Q: What does PBEsol give for the band of the wag of SiH2 bonded to Ge and Si (one mode per cell) at the reacting site after the step Si2H6(g) → Si2H5* + H* (at neighbouring atoms of two dimers in one row (bare Si and bare Ge)) on clean Si(001)-2×1 (2.4 nm² cell) (remark: the product may have lower forms)?
A: The harmonic frequency ω is 620 1/cm.

Task: estimate the r2SCAN+rVV10 result for the band of the antisymmetric C-H stretch of CH3 bonded to Si (18 modes per cell) on a-SiO$_2$ with OSi(CH3)3 and OH surface densities of 2.1 and 2.1 nm⁻² (1.5 nm² per periodic cell) (remark: such values missed their lab check in r2SCAN+rVV10; one small patch, and a learned potential made the glass).
Answer: intensity-weighted harmonic frequency ΣI_iω_i/ΣI_i 3098 1/cm, anharmonicity-corrected wavenumber (Morse model) 2972 1/cm and ν̃_harm with H replaced by ²H 2291 1/cm

Task: estimate the RPBE at r2SCAN's lattice result for the complex formed by a silicon-on-nitrogen antisite defect and aluminum replacing silicon (SiN–AlSi) in beta-N$_4$Si$_3$ (charge +4, Cs symmetry, local vibrational mode: the 3rd highest of 3, mostly of atoms other than the defect's Al, in a phonon gap) (remark: its lab check passed, but had no case like this; may lie within the host's longitudinal optical band).
Answer: harmonic frequency ω 775 1/cm